Computed values

formula  symmetry  system  functional  substitutional energy [eV]
CaIrAl4Si2  P4/mmm  In substituting for Si, 1 in 8  r²SCAN  0.6
cubic ZrCo4Au  F-43m  point defect Pt_Co, substitution level 1/16  r²SCAN+rVV10  -0.9
stannite-type Cu2MnGeSe4  -  point defect Ag_Cu, substitution level 1/8  MACE-MPA-0 (machine-learned potential)  0.3
tetragonal Sr5Cu2O8  I4/mmm  point defect Pb_Sr (site 2 of 2), substitution level 1/15  SevenNet-l3i5 (machine-learned potential)  3.6